RPBE-D3//r2SCAN+rVV10 gives CoCp(CO)2 adsorbed on hydroxylated bixbyite Y2O3(111), with 3.1 bridging OH per nm² (coverage 0.52 per nm², intact) (remark: not checked against measurements; a bond of the surface opens) an adsorption energy (negative if bound) of -1.09 eV. DFT (r2SCAN) predicts that an H atom (of a hydroxyl; nearest O at 1.033 and 1.51 Å; its O has Ga at 1.88 Å (which has 4 O), Zn at 2.03 Å (3 O), In at 2.30 Å (6 O)) at interstitial H (charge -1; as a hydroxyl; nearest metals Ga at 2.3 Å, Zn at 2.4 Å, Zn at 2.5 Å, Ga at 2.6 Å and In at 2.8 Å) in a-InGaZnO (In:Ga:Zn = 1:1:2) (remark: such values missed their lab check, which had only other elements; a learned potential made the glass; metals trap two of the electrons, and in HSE06 such forms are almost never as stable as charge +1; includes a lasting rearrangement of the glass) has a quadrupole coupling C_Q of ²H of 0.128 MHz and a field-gradient asymmetry η of 0.03. PBEsol + Landauer transport predicts that hcp Ru asymmetric 64° GB (8 -9 1 12)/(3 2 -5 -18) with interstitial C (site ranked 89 of 106 from the most stable by a learned potential, 0.8 solute atoms per nm²) (remark: the same calculation in r2SCAN missed its lab check on pure metals' clean boundaries) has a specific resistance added to the clean boundary's of 0.061 fΩ m², a specific resistance of 0.753 fΩ m², a mean electron reflection probability (incident from the (8 -9 1 12) grain) of 55.5 %, a mean electron reflection probability (incident from the (3 2 -5 -18) grain) of 57.3 % and a Landauer conductance per area of 0.7490 ×10¹⁵ S/m². rev-vdW-DF2 predicts that the band of the bend of HfH bonded to five C, N and O (mixed with the torsion of OH bonded to Si; one mode per cell) at the reacting site after the step O-Hf(C5H5)(NMe2)2* → O-HfH(C5H5)(NMe2)* + MeN=CH2 (earlier: HfCp(NMe2)3 binds at O-H and loses NMe2 as HNMe2) on (101)-oriented alpha-cristobalite SiO2 with 4.9 Q3 Si-OH surface sites per nm² (1.6 nm² cell) (remark: such values missed their lab check in r2SCAN+rVV10; the product may have lower forms) has a harmonic wavenumber of 743 cm-1. PBE0-D3(BJ)//ωB97X-D3(BJ) predicts that the gas-phase dissociative ionization e⁻ + ZrCl3(NHtBu) → ZrCl3 + NHtBu⁺ (rearranged) + 2 e⁻ (remark: not checked against measurements) has a thermochemical threshold energy at 0 K of 9.03 eV. RPBE + Boltzmann transport predicts that β1-trinickel silicide (remark: the same calculation in r2SCAN missed its lab check) has a phonon-limited resistivity at 295 K of 43.3 μΩ cm, a phonon-limited resistivity at 373 K of 49.5 μΩ cm and a phonon-limited resistivity at 673 K of 66.0 μΩ cm. B2GP-PLYP-D3(BJ)//ωB97X-D3(BJ) gives the gas-phase dissociative ionization e⁻ + PdH(acac) → Pd(acac) + H⁺ + 2 e⁻ (acac: acetylacetonato) (remark: not checked against measurements) a thermochemical threshold energy at 0 K of 15.80 eV. hybrid DFT (HSE06) predicts that In and La co-doped wurtzite AlN (4.17% and 4.17% of cation sites, respectively) (stress-free, one quasi-random Al44In2La2N48 cell) (remark: not checked against measurements) has a lattice constant a of 3.160 Å and a lattice constant c of 5.053 Å. ωB97M-V/SMD//B3LYP-D4 gives the first transition state in the aqueous cleavage of the Si-O bond of Si(OH)F2-OSiH3 (a cluster model of SiO2) by H2PO4⁻ (3 further explicit waters, etchant at 1 mol/L, associative path; at this point: Si-O forms) a Si-O Wiberg bond order (bond to the leaving group) of 0.73, an intrinsic atomic orbital charge on the central Si of 2.00 e, an intrinsic atomic orbital charge on the leaving O of -1.02 e and a Si-O Wiberg bond order (forming bond) of 0.21. HSE06 on r2SCAN+rVV10 geometries gives an α-PbO2-type (TiO2)_8 cell with Al occupying 1 and Sb occupying 1 of the Ti positions (lowest arrangement found, stress-free) (remark: the same calculation in r2SCAN+rVV10 missed its lab check; these methods wrongly put other TiO2 phases below rutile; the α-PbO2-type cell's phonons weren't tested) an energy relative to the rutile phase of 15.8 meV per formula unit. optB88-vdW//rev-vdW-DF2 predicts that an adsorbed layer of CH2CHCH2 on Si-terminated CoSi2(111) (1.12 nm² cell) (remark: not checked against measurements) has a mean formation energy per adsorbate (0.9 per nm², against CH4(g) and H2(g)) of 2.53 eV, a mean formation energy per adsorbate (1.8 per nm², against CH4(g) and H2(g)) of 2.56 eV, a mean formation energy per adsorbate (2.7 per nm², against CH4(g) and H2(g)) of 2.61 eV and a mean formation energy per adsorbate (3.6 per nm², against CH4(g) and H2(g)) of 2.66 eV. hybrid DFT (HSE06) gives vacancy-compensated Ba-doped Pca2₁ ZrO2, Ba on 9.38% of cation sites and vacancies on 4.69% of O sites (stress-free, one quasi-random Zr29Ba3O61 cell) (remark: not checked against measurements; the polar phase is strongly distorted) a lattice constant a of 5.297 Å, a lattice constant b of 5.126 Å and a lattice constant c of 5.182 Å. PBE0-D3(BJ)//ωB97X-D3(BJ) predicts that an intermediate of the gas-phase ligand exchange NbCl5 + AlH3 → NbHCl4 + AlH2Cl (singlet, with both the old and the new bonds) (remark: not checked against measurements) has an enthalpy at 298 K relative to the separated reactants of -131.7 kJ/mol. PBEsol ΔSCF on r2SCAN geometries gives Zr substituting for Al neighboring a H interstitial defect in corundum (aluminium oxide) (charge 0, atom: Zr with 1 H at 1.73 Å and 6 O at 2.02 to 2.19 Å, part of the defect) (remark: such values missed their lab check, which had only other elements) a core-level Zr 3d binding-energy shift (relative to Zr on Al's site at charge +1) of -1.77 eV. CCSD(T)//ωB97X-D3(BJ) gives electron-impact dissociative attachment of ZrFCl3 gas forming ZrCl3 and F⁻ (remark: not checked against measurements) a thermochemical threshold energy at 0 K of 3.18 eV. r2SCAN+rVV10 predicts that the reaction Hf(NMe2)4 → C8H23HfN4* + H* (by C-H scission; Hf(NMe2)4 = tetrakis(dimethylamido)hafnium) at a full inhibitor layer of pivalic acid (bound by tBuCOOH → C5H9O2* + ½ H2; 3.4 per nm²) on bare Cu(111) surface (1.48 nm² cell) (remark: the inhibitors move aside, over an unknown barrier) has a Bader charge of the reacting Cu atom at the transition state of 0.07 e, a Bader charge of the reacting C atom at the transition state of 0.57 e and a Bader charge of the reacting H atom at the transition state of -0.23 e.